First-principles data

With r2SCAN+rVV10, we obtain for PS2Se2Y (space group P-1, No. 2) (for T = 300 K) a cubic forces at classical thermal displacements percent of harmonic of 17, a four phonon percent of heat carrying phonons scattering of 7 and a tunnelling percent of conductivity of 4.